{"formula": "Ge2InGaTe5", "sg": "P3m1, No. 156", "case": "-1% equibiaxial strain in (0001)", "xc": "rev-vdW-DF2", "ΔE vs. the undeformed cell [meV atom⁻¹]": 1.337, "average in-plane stress (σxx + σyy)/2 (tensile > 0) [GPa]": -0.776}
{"formula": "wurtzite gallium arsenide", "case": "+1.5% equibiaxial strain in (0001)", "xc": "GFN1-xTB (tight binding)", "ΔE vs. the undeformed cell [meV atom⁻¹]": 4.052, "average in-plane stress (σxx + σyy)/2 (tensile > 0) [GPa]": 1.754}
{"formula": "zinc-blende AlAs", "sg": "F-43m", "case": "+2.4% uniaxial strain along [001]", "xc": "GFN1-xTB (tight binding)", "ΔE vs. the undeformed cell [meV atom⁻¹]": 1.934, "applied uniaxial stress (σ > 0 for tension) [GPa]": 1.279}
{"formula": "ordered CoGe0.5Si0.5", "sg": "P21, No. 4", "case": "-1.6% equibiaxial strain in (100)", "xc": "PET-OMAD-S (machine-learned potential)", "ΔE vs. the undeformed cell [meV atom⁻¹]": 6.313, "average in-plane stress (σxx + σyy)/2 (tensile > 0) [GPa]": -5.767}
{"formula": "InGa3N4", "sg": "P-4m2", "case": "+1.2% biaxial strain in the (001) plane", "xc": "GFN1-xTB (tight binding)", "ΔE vs. the undeformed cell [meV atom⁻¹]": 1.642, "average in-plane stress (σxx + σyy)/2 (tensile > 0) [GPa]": 1.530}
{"formula": "AgAl4", "sg": "P-6m2, No. 187", "case": "biaxially strained by +2% in the (11-20) plane, cell otherwise fixed", "xc": "PET-MAD-S 1.6 (machine-learned potential)", "ΔE vs. the undeformed cell [meV atom⁻¹]": 7.735, "average in-plane stress (σxx + σyy)/2 (tensile > 0) [GPa]": 3.648}
{"formula": "wurtzite GaN", "sg": "P63mc", "case": "-1.5% uniaxial strain along [0001]", "xc": "r2SCAN", "ΔE vs. the undeformed cell [meV atom⁻¹]": 2.811, "applied uniaxial stress (σ > 0 for tension) [GPa]": -5.066}
{"formula": "6H-SiC", "sg": "P63mc", "case": "+1.2% biaxial strain in the (11-20) plane", "xc": "PET-OMat-S (machine-learned potential)", "ΔE vs. the undeformed cell [meV atom⁻¹]": 4.833, "average in-plane stress (σxx + σyy)/2 (tensile > 0) [GPa]": 6.083}
{"formula": "PtAu", "sg": "R-3m", "case": "+1.6% biaxial strain in the (0001) plane", "xc": "PET-OMAD-S (machine-learned potential)", "ΔE vs. the undeformed cell [meV atom⁻¹]": 6.186, "average in-plane stress (σxx + σyy)/2 (tensile > 0) [GPa]": 3.585}
{"formula": "ordered Hf0.5Ti0.5O2", "sg": "Pmn21, No. 31", "case": "-3.6% equibiaxial strain in (010)", "xc": "MACE-MPA-0 (machine-learned potential)", "ΔE vs. the undeformed cell [meV atom⁻¹]": 25.47, "average in-plane stress (σxx + σyy)/2 (tensile > 0) [GPa]": -5.103}
{"formula": "TiAu2", "sg": "I4/mmm, No. 139", "case": "-0.8% equibiaxial strain in (001)", "xc": "MACE-MPA-0 (machine-learned potential)", "ΔE vs. the undeformed cell [meV atom⁻¹]": 1.985, "average in-plane stress (σxx + σyy)/2 (tensile > 0) [GPa]": -2.307}
{"formula": "ZnTiBi2", "sg": "P3m1, No. 156", "case": "-1.2% equibiaxial strain in (0001)", "xc": "PBE", "ΔE vs. the undeformed cell [meV atom⁻¹]": 1.899, "average in-plane stress (σxx + σyy)/2 (tensile > 0) [GPa]": -0.721}
{"formula": "Ba2TiSnO6", "sg": "Pmm2, No. 25", "case": "-2% equibiaxial strain in (001)", "xc": "PBE", "ΔE vs. the undeformed cell [meV atom⁻¹]": 10.70, "average in-plane stress (σxx + σyy)/2 (tensile > 0) [GPa]": -6.109}
{"formula": "CoNi2Cu2", "sg": "R3m, No. 160", "case": "-1% equibiaxial strain in (0001)", "xc": "EAM (force field)", "ΔE vs. the undeformed cell [meV atom⁻¹]": 2.525, "average in-plane stress (σxx + σyy)/2 (tensile > 0) [GPa]": -3.693}
{"formula": "YScNb2O8", "sg": "P2", "case": "+1.5% biaxial strain in the (001) plane", "xc": "MACE-MPA-0 (machine-learned potential)", "ΔE vs. the undeformed cell [meV atom⁻¹]": 3.927, "average in-plane stress (σxx + σyy)/2 (tensile > 0) [GPa]": 3.263}
{"formula": "ordered Ga0.4Al0.6As0.8Sb0.2", "sg": "R3m, No. 160", "case": "+1.2% equibiaxial strain in (10-10)", "xc": "GFN1-xTB (tight binding)", "ΔE vs. the undeformed cell [meV atom⁻¹]": 2.096, "average in-plane stress (σxx + σyy)/2 (tensile > 0) [GPa]": 1.183}